oxidation of the Si–Si bond in the silicon cluster model SiH$_2$(SiH$_3$)-SiH$_3$ by ClO⁻ in aqueous solution, 3 extra explicit H2O, [etchant] = 1 M, multistep oxidation pathway
functional: DLPNO-CCSD(T)/CBS//B3LYP-D4 plus ωB97M-V/SMD solvation
remark: this method missed its lab check; the change with temperature is unreliable
log10 of the Eyring rate per bond in s⁻¹ (80 °C, 1 mol/L of etchant): 2.0

aqueous-phase scission of the Si-O linkage by H$_3$PO$_4$ with H$_3$O⁺ in the Si(CH$_3$)(OH)$_2$-OSiH$_3$ cluster representing a low-κ organosilicate dielectric, 3 extra explicit H2O, [preassociated etchant] = 1 M, associative mechanism
functional: ωB97M-V/C-PCM//B3LYP-D4
remark: this method missed its lab check; the change with temperature is unreliable
log10 of the Eyring rate per bond in s⁻¹ (80 °C, 1 mol/L of preassociated etchant): -1.2
log10 of the Eyring rate per bond in s⁻¹ (160 °C, 1 mol/L of preassociated etchant): -0.6

reaction of HF with GeCl(OH)$_2$–OGeH$_3$ (model compound for GeO$_2$) that cleaves the Ge–O linkage in aqueous solution, 3 additional explicit water molecules, 1 M etchant, associative mechanism
functional: r2SCAN-D4/SMD//B3LYP-D4
remark: this method missed its lab check; the change with temperature is unreliable
log10 of the Eyring rate per bond in s⁻¹ (80 °C, 1 mol/L of etchant): 6.8

ring opening of Si(OH)$_2$O(SiH$_2$O) (a cluster model for strained SiO$_2$) by HF in water at the Si–O bond of Si(OH)$_2$-O, 3 additional explicit water molecules, 1 M etchant, associative mechanism
functional: PBE0-D3(BJ)/SMD//B3LYP-D4
remark: this method missed its lab check; the change with temperature is unreliable
log10 of the Eyring rate per bond in s⁻¹ (80 °C, 1 mol/L of etchant): 6.8